Crystal  Method  Remark  Ead, free-atom reference (negative for exothermic adsorption) [eV]
Na_1 on Cu(100)  DFT-PBEsol  the same calculation in r2SCAN+rVV10 missed its lab check on metal adatoms  -2.031
a single Mo adatom on W(110) with Mo in a quarter of its top layer  RPBE  the same calculation in r2SCAN+rVV10 missed its lab check on metal adatoms; the added element's arrangement is assumed  -5.028
Mo_1 on Ru(0001)  RPBE  the same calculation in r2SCAN+rVV10 missed its lab check on metal adatoms  -4.798
single Cu adatom on the Co(0001) surface alloy with 25 at.% Bi in the outermost layer  RPBE  the same calculation in r2SCAN+rVV10 missed its lab check on metal adatoms; the adatom is metastable, as it's lower once it enters or rearranges the surface; the added element's arrangement is assumed  -2.191